Calculated properties

| compound | theory | calculated energy gap [eV] |
|---|---|---|
| half-Heusler BeLiN | DFT-HSE06 | 3.96 |